DFT results

[optB88-vdW on rev-vdW-DF2 geometries] bare Ni(111), ordered monolayer of the amine C8H19N (R-NH2 → RNH2*, R = octyl), 4.81 molecules per nm², 1 per cell (remark: not checked against measurements; uncertain by about 0.2 μB): spin moment of the ferromagnetic slab after coating minus that before = -0.2 μB per molecule